crystal & space group & method & theoretical band gap [eV] & observed \\
\hline
Li2AgSb & F-43m & PBE & 0.1 & - \\
SrOsB & P4/nmm & r2SCAN & 0.0 & - \\
Y2Pd3ZnSi2 & P21 & r2SCAN & 0.0 & - \\
MgPtSi & P21/c & r2SCAN & 0.0 & MgPtSi (phase not stated): band gap 0 eV (a metal, no gap) \\